Simulation summary

crystal  case  theory  remark  quadrupole coupling C_Q of ⁶⁷Zn [MHz]  field-gradient asymmetry η
am-InGaZnO4  Zn atom (bonded to 5 O; to 4 O without the defect; 3.47 Å from the defect) at interstitial H (charge -1; as H on metal; nearest metals Ga at 1.7 Å, Zn at 1.8 Å, Ga at 2.9 Å, Zn at 2.9 Å and Ga at 3.2 Å)  DFT (r2SCAN)  such values missed their lab check; a learned potential made the glass; usually not the lowest form at this charge  26.4  0.79